DFT results

Q: What does optB88-vdW give for 1T-hafnium diselenide (P-3m1, #164) ((0001) in-plane biaxial strain of -3%)?
A: The strain energy is 21.00 meV per atom and the average in-plane normal stress (+ tensile, − compressive) is -4.551 GPa.

Q: What does PET-OMat-S+D3(BJ) (machine-learned potential) give for BiYO<sub>2</sub>Te (I4mm, #107) (uniaxial [100] strain of +2.4%)?
A: The strain energy is 7.808 meV per atom and the uniaxial stress σ (positive in tension) is 4.383 GPa.

Task: estimate the DFT-PBE result for a two-dimensional (2D) nanosheet of boron nitride (biaxial in-plane strain ε = +0.75%).
Answer: strain energy 2.858 meV per atom and mean in-plane 2D stress (positive = tensile) 2.572 N/m

Q: What does vdW-DF-cx give for TaW2SnSe3S5 (P3m1) (+2.4% biaxial strain in the (0001) plane) (remark: doubtful: it includes the strain energy of another functional's geometry)?
A: The strain energy is 10.40 meV per atom.

Q: What does WC give for HZO (P-4m2, #115) ((100) in-plane biaxial strain of -1.5%)?
A: The strain energy is 4.985 meV per atom and the average in-plane normal stress (+ tensile, − compressive) is -4.942 GPa.

Task: estimate the r2SCAN+rVV10 result for zinc silicon nitride (R3m, #160) ((10-10) in-plane biaxial strain of -1.5%).
Answer: strain energy 5.790 meV per atom and average in-plane normal stress (+ tensile, − compressive) -6.063 GPa

Task: estimate the GFN1-xTB (tight binding) result for SiGe (P-6m2, #187) (-1.5% biaxial strain in (10-10), no Poisson relaxation).
Answer: strain energy 6.282 meV per atom and average in-plane normal stress (+ tensile, − compressive) -2.990 GPa

Task: estimate the MACE-MPA-0+D3(BJ) (machine-learned potential) result for a two-dimensional (2D) nanosheet of Bi<sub>3</sub>SbSe<sub>6</sub> (in-plane uniaxial ε = +1%, ⊥ shortest lattice translation).
Answer: strain energy 0.414 meV per atom and uniaxial stress as force per unit width (positive for tension) 0.453 N/m